DFT results

1. NbHfCN (R3m, rhombohedral): DFT (PBEsol) cell parameter a 3.167 angstrom, c 15.59 angstrom, D_calc 10.94 g/cm^3, mean NN distance 2.229 angstrom
2. CsYHgBr6 (P312), at 1 GPa: DFT (r2SCAN) cell parameter a 7.330 angstrom, c 7.301 angstrom, D_calc 4.408 g/cm^3, mean NN distance 2.877 angstrom
3. TiMoSiGe3 (C2, monoclinic), under biaxial strain of -2.25% in the (010) plane: DFT (r2SCAN) cell parameter a 4.734 angstrom, b lattice parameter 8.817 angstrom, c 4.846 angstrom, D_calc 7.335 g/cm^3, mean NN distance 2.505 angstrom, shortest Si–neighbor distance in the first coordination shell 2.468 angstrom
4. GaPdBa (P-6m2, hexagonal): DFT (r2SCAN) cell parameter a 4.401 angstrom, c 4.876 angstrom, D_calc 6.364 g/cm^3, mean NN distance 2.868 angstrom